Computed values

- TiO2(101) (anatase, clean surface), surface Ti atom (bonded to 5 O, and to Cl of the adsorbate; 0.8 Å below the adsorbate-free surface's top heavy atom) beside intact adsorbed HCl, coverage 0.86 × 10¹⁴ cm⁻²: r²SCAN+rVV10 Ti-O bond length (min) 1.81 Å, d_max(Ti–O) 2.05 Å, r(Ti_surf–Cl_ads) 2.85 Å